Calculated properties

LAK + a wind-force scattering model predicts that the hop of a host Ru atom into an adjacent Ru vacancy in Ru (space group #194) (2.7 Å hop along (1, 1, 0) in fractional coordinates) (remark: the same calculation in r2SCAN missed its lab check; its sign is often wrong in transition metals) has an electron-wind coefficient K = Z*_wind ρ for current along the jump (negative for a push along the electron flow) of 132 micro-ohm cm.